{"compound": "tetragonal RbCs2I3", "space_group": "I4/mmm, #139", "system": "+3% [001] uniaxial strain", "method": "GGA-PBE", "E(ε) − E(0) [meV atom⁻¹]": 2.730, "uniaxial stress (tension positive) [GPa]": 0.459}
{"compound": "GeBiSbTe4", "space_group": "R3m", "system": "+1% biaxial strain in the (0001) plane", "method": "rev-vdW-DF2", "E(ε) − E(0) [meV atom⁻¹]": 1.283, "mean biaxial stress (tension positive) [GPa]": 0.657}